First-principles data

formula  space group  functional  remark  energy of mixing from CdIrO3 and HgIrO3 in the Cmcm structure [meV/atom]
orthorhombic CdHgIr2O6  Amm2  DFT-LDA  doubtful: it includes the strain energy of another functional's geometry  -3.177